Computed values

| Compound | System | Functional | Remark | HSE06 hybrid-functional diffusion barrier of oxygen vacancies along the easiest route [eV] |
|---|---|---|---|---|
| cubic barium zirconium oxide | ion: O, by: vacancy, directions: 1 | a search for hops corrected in HSE06 (with a learned potential, which alone relaxed some or all structures) | here with no correction for the supercell's size | 0.67 |